Calculated properties

gas-phase reaction Cu(nacnac)(vtms) → Cu(nacnac) + SiMe3(vinyl), nacnac: N,N'-dimethyl-2,4-pentanediiminato, vtms: vinyltrimethylsilane by PBE0-D3(BJ) -> shortest Cu-C bond length to the leaving ligand in the reactant 1.967 angstrom, max. Cu-C bond length, leaving ligand in reactant 1.985 angstrom, sum of Wiberg-Mayer bond orders to the leaving ligand 0.78, sum of Bader atomic charges over the leaving ligand in the reactant -0.16 e, bond snapping energy (electronic, unrelaxed fragments) 215 kJ/mol